Compound & Case & Theory & Remark & Result \\
\hline
near-interface Ga dangling bond (three N neighbours) with an extra F, Si3N4 on polar-face GaN & at a depth of 0.6 Å in GaN, measured from interface 1 between its Ga face (0001) and Si3N4 & r2SCAN & one site in one model; the site was built around H, so may be tight; a lower structure may be missing; the passivant also bonds to other atoms; not checked against measurements & ΔE_rxn for passivation at EF = (EC + EV)/2 of GaN (molecular F2 reservoir, negative = exothermic) -4.69 eV; HF-based passivation reaction energy with 1/2 H2 by-product (negative if exothermic), Fermi energy at mid-gap of GaN -1.88 eV \\
an O vacancy with added F near the interface of amorphous Hf0.5Zr0.5O2 on amorphous SiO2 & 0.3 Å into the amorphous Hf0.5Zr0.5O2 from interface 1 & HISS & one site in one model; a lower structure may be missing; not checked against measurements & passivation reaction energy referenced to F2 molecules, with the Fermi level at mid-gap of amorphous Hf0.5Zr0.5O2 (negative = exothermic) -4.90 eV; ΔE_pass for HF → passivated defect + 1/2 H2, EF at midgap of a-Hf0.5Zr0.5O2 (negative = exothermic) -1.86 eV \\